DFT results

r2SCAN+D3(BJ) run on C₄H₆N₂Te₂Ge (No. 59) (remark: doubtful) finished: harmonic mean of the directional hole effective masses = 1.310 m_0
PET-MAD-S 1.6+D3(BJ) (machine-learned potential) run on CuAgCs₂Br₆ (No. 139), +2% (001) biaxial strain finished: strain energy per atom = 4.311 meV/atom, average of the two in-plane principal stresses (tension taken as positive) = 1.030 GPa
MACE-MPA-0 (machine-learned potential) run on In₄BP₅ (No. 119) finished: E_f = -0.03 eV atom⁻¹
SG4 run on RuVLiSi (No. 216) finished: average volume per atom = 12.2 Å³/atom
PBEsol+DMFT run on Y2Mn3CoSi4 (P-4m2) finished: largest paramagnetic-state d-shell local moment at long times = 2.039 μ_B, largest instantaneous d-electron local moment = 2.649 μ_B
r²SCAN run on InCu₆Pt (No. 187) finished: average volume per atom = 13.1 Å³/atom
PET-OMat-S (machine-learned potential) run on MnAg₂Sr₂O₂Se₂ (No. 139) finished: stiffness matrix element C44 = 28.01 GPa, Voigt-Reuss-Hill Poisson ratio ν_VRH = 0.276, longitudinal wave velocity of the polycrystalline aggregate = 4.166 km s⁻¹, S-wave velocity of the polycrystalline material = 2.319 km s⁻¹, Debye temperature from elastic constants = 286.9 K
HSE run on Al₅CuRh₄ (No. 123) finished: calculated energy band gap = 0.00 eV